Crystal  System  Method  Remark  Co 2p3/2 BE (vs. E_F, one-point calibration to experiment) [eV]
adsorbate-free Co (0001) facet  surface Co atom (bonded to 9 Co, and to C of the adsorbate; 0.1 Å above the adsorbate-free surface's top heavy atom; one of 3 alike) beside intact adsorbed CO, adsorbate coverage of 1.19 per nm²  PBEsol ΔSCF on r²SCAN+rVV10 geometries  its calibration, in a metal, may not carry over; about the mean of a spin-split line  778.21